Li2Ba3Fe4As6 [Fmmm]
functional: DFT-r2SCAN
energy above competing phases: -28 meV/atom